DFT results

At the WC level, CuGaO2 [P3m1] shows a total magnetic moment per atom of 0.0 μB per atom.